Simulation summary

Calculations on F on O's site next to N on O's site in monoclinic HfO2 in P21/c (charge 0, on the O site with 3 Hf at 2.04 to 2.14 Å and the O site with 4 Hf at 2.14 to 2.25 Å) with r2SCAN meta-GGA yield a Hf Bader charge averaged over 2 atoms located 1.8 Å from the center of the defect of 2.61 e, a net Bader charge of one oxygen atom located 2.6 Å from the centre of the defect of -1.35 e, a net Bader charge of one oxygen atom located 2.7 Å from the centre of the defect of -1.30 e, a net Bader charge of one hafnium atom located 2.7 Å from the centre of the defect of 2.62 e, a net Bader charge of one oxygen atom located 2.8 Å from the centre of the defect of -1.35 e and a net Bader charge of one oxygen atom located 2.9 Å from the centre of the defect of -1.35 e.
With r2SCAN+rVV10, we obtain for a neutral N atom on C's site in H-covered 4H-SiC(11-20) (1.07 nm² surface cell) (remark: includes a rearrangement of the surface) a Bader charge of the N atom (in the second atomic layer) of -2.37 e.